Calculated properties

Within HSE06, an iron interstitial (Feᵢ) in 1T-hafnium disulfide (remark: a lower state may be missing; this method missed its lab check on levels) is found to have an emission FWHM at room temperature for hole capture in charge state +1 of 0.32 eV.
A potassium substitutional on aluminum (KAl) in GaAl₇N₈ [Cm] (ordered alloy, Wyckoff position 2a, coordinated by 4 N at an average distance of 1.90 Å) was studied in DD-RSH-CAM (remark: a lower state may be missing), where its emission bandwidth at room temperature for electron capture by a center of charge -1 equals 0.62 eV.
Within HSE06, a germanium substitutional on magnesium (GeMg) in MgZn₇Se₈ [F4̄3m] (atomically ordered alloy) is found to have an emission bandwidth at room temperature for electron capture by a center of charge +2 of 0.41 eV.
A silver substitutional on zinc (AgZn) in MgZnSe₂ [P4̄m2] (atomically ordered alloy) was studied in HSE06, where its emission bandwidth at room temperature for electron capture by a center of charge 0 equals 0.28 eV.
Within HSE06, a rhodium substitutional on cadmium (RhCd) in cubic cadmium telluride is found to have an emission FWHM at room temperature for hole capture in charge state -1 of 0.27 eV.
Within DD-RSH-CAM, a manganese interstitial (Mnᵢ) in cubic boron nitride (remark: a lower state may be missing; this method missed its lab check on levels) is found to have an emission bandwidth at room temperature for electron capture by a center of charge +2 of 0.70 eV.
Within DD-RSH-CAM, Ta on Ga's site in luzonite Ga3AlAs4 [P-43m] (an ordered alloy) is found to have an emission bandwidth at room temperature for electron capture by a center of charge +1 of 0.19 eV.
Within DD-RSH-CAM, a platinum substitutional on barium (PtBa) in tetragonal BTO [P4mm] (remark: the perfect host is probably unstable at 0 K) is found to have an emission bandwidth at room temperature for electron capture by a center of charge +1 of 0.73 eV.
Within DD-RSH-CAM, a rhenium substitutional on strontium (ReSr) in tausonite (STO) (remark: an unsure finite-size correction) is found to have an emission bandwidth at room temperature for electron capture by a center of charge +5 of 0.77 eV.
A barium substitutional on aluminum (BaAl) in Al₇BN₈ [Cm] (atomically ordered alloy, substitution at the 4b Wyckoff site, 4 neighbouring N atoms, average site–N distance 1.90 Å) was studied in DD-RSH-CAM (remark: a lower state may be missing; this method missed its lab check on levels), where its emission bandwidth at room temperature for electron capture by a center of charge 0 equals 0.61 eV.